crystal; space group; functional; result
monoclinic C₁₃H₁₈N₂O₅; P2₁, monoclinic; r2SCAN+rVV10; effective mass of electrons 11.00 m_0
monoclinic Cs₂Ag₃CeF₁₂; C2, monoclinic; r2SCAN shifted to the HSE06 gap; "refractive index extrapolated to infinite wavelength 1.71; optical permittivity ε_opt 2.92; refractive index at 589 nm 1.87; zero-frequency electronic birefringence Δn(0) 0.330; optical anisotropy Δn (589 nm) 0.544; direct absorption edge (α = 1 μm⁻¹) 2.66 eV"
trigonal HfPd₃Zn₂; P3̄m1, trigonal; r²SCAN; calculated density 11.3 g/cc
orthorhombic Ba₂Pd₃; Cmce, orthorhombic; r²SCAN; "volume-normalized absorption cross section of a small nanosphere in water (400–700 nm) 14 μm²/μm³; volume-normalized absorption cross section of a small nanosphere in water (700–1350 nm) 5.1 μm²/μm³"